When ZnCdHg3STe4 (Cm, no. 8) is calculated with DFT (r2SCAN), the formation energy is -0.35 eV atom⁻¹.
We ran DFT (PBEsol) on CaMgHgF6 (Imm2, no. 44) and found that its formation energy is -2.89 eV atom⁻¹.
We ran DFT (r2SCAN) on Ni2CrS4 (I-42m, no. 121) (remark: doubtful: it includes the strain energy of another functional's geometry) and found that its formation energy is -0.53 eV atom⁻¹.
When CdBiO2I (I4mm, no. 107) is calculated with hybrid DFT (HSE06), the formation energy is -1.00 eV atom⁻¹.
When LaAgZnAs2 (P3m1) is calculated with MS2 (remark: doubtful: it includes the strain energy of another functional's geometry), the formation energy is -0.69 eV atom⁻¹.
When Cd3HgBe2Te6 (P3m1, no. 156) is calculated with SevenNet-0+D3(BJ) (machine-learned potential), the formation energy is -0.24 eV atom⁻¹.
We ran DFT (PBEsol) on HfIrGe (P-6m2) and found that its formation energy is -0.81 eV atom⁻¹.
When Mg2YPt2 (I4/mmm, no. 139) is calculated with DFT (PBEsol), the formation energy is -0.82 eV atom⁻¹.
We ran RPA@r²SCAN on fluorite-type SnO2 and found that its formation energy is -1.66 eV atom⁻¹. Measurements on SnO2 (rutile, P42/mnm) find a formation enthalpy of -138.8 kcal/mol.
We ran r²SCAN+rVV10 on MoSeTe (P63mc) and found that its formation energy is -0.31 eV atom⁻¹.
When Hg4CdS3Se2 (I4mm, no. 107) is calculated with vdW-DF-cx, the formation energy is -0.47 eV atom⁻¹.
We ran r²SCAN+rVV10 on Ti4Co2Al3Ga3 (I4/mmm, no. 139) and found that its formation energy is -0.46 eV atom⁻¹.
We ran DFT (r2SCAN) on BaCdAg2Zn (F222, no. 22) and found that its formation energy is -0.19 eV atom⁻¹.
When Sc2MnRu3Si4 (C222, no. 21) is calculated with DFT-LDA (remark: doubtful: it includes the strain energy of another functional's geometry), the formation energy is -0.68 eV atom⁻¹.
When Li2PdSb (F-43m, no. 216) is calculated with r²SCAN-L, the formation energy is -0.65 eV atom⁻¹.
We ran SevenNet-0 (machine-learned potential) on Hf2GaC (P63/mmc, no. 194) and found that its formation energy is -0.79 eV atom⁻¹.
We ran DFT-LDA on TiRuAl2 (P4/mmm, no. 123) and found that its formation energy is -0.51 eV atom⁻¹.
We ran BLYP on SrRuIrSe6 (P312, no. 149) (remark: doubtful: it relaxed to a cell whose proportions differ from the given one's by over 8%) and found that its formation energy is -0.50 eV atom⁻¹.
When Au2Al (I4/mcm) is calculated with DFT (PBEsol), the formation energy is -0.26 eV atom⁻¹. In the lab, Au2Al (γ) shows a formation enthalpy of -104.7 kJ/mol, or -0.3617 eV/atom.
When CaAuBi (P63mc) is calculated with DFT (r2SCAN), the formation energy is -0.77 eV atom⁻¹.
We ran PET-MAD-S 1.6 (machine-learned potential) on Rb2ZrBr5I (I4mm, no. 107) and found that its formation energy is -1.92 eV atom⁻¹.
When CaCo2SiSb (I4mm, no. 107) is calculated with MACE-MPA-0 (machine-learned potential), the formation energy is -0.47 eV atom⁻¹.
We ran PET-OMAD-S+D3(BJ) (machine-learned potential) on PbSi7C8 (P-4m2, no. 115) and found that its formation energy is -0.02 eV atom⁻¹.
We ran DFT (r2SCAN) on ScSbF6 (C2/m, no. 12) and found that its formation energy is -3.27 eV atom⁻¹.